{"formula": "AuCu₂Zn intermetallic", "case": "(100) film, ≈8 Å thick, Au → Pd substitution at the outermost Au sites", "xc": "vdW-DF-cx", "work function [eV]": 4.32}
{"formula": "gold indium antimonide Au₄In₂Sb", "sg": "R-3m, No. 166", "xc": "HSE12", "computed band gap [eV]": 0.00}